{"formula": "rhombohedral Ga4AlP5", "sg": "R3m, No. 160", "xc": "HSE03", "theoretical direct band gap [eV]": 2.511}
{"formula": "monoclinic In2Ga2N3As", "sg": "Pm, No. 6", "case": "neutral V_N (site 3 of 3), 32 atoms per supercell, pure elements as reference", "xc": "SevenNet-0 (machine-learned potential)", "formation energy [eV]": 0.78}